Calculated properties

formula; method; work of interfacial separation [J/m^2]; shortest interatomic distance across the interface [Å]; interface dipole potential step ΔV [eV]
ZnTe(111)B/La2GeI2(0001) interface; r²SCAN+rVV10; 0.241; 2.77; 1.02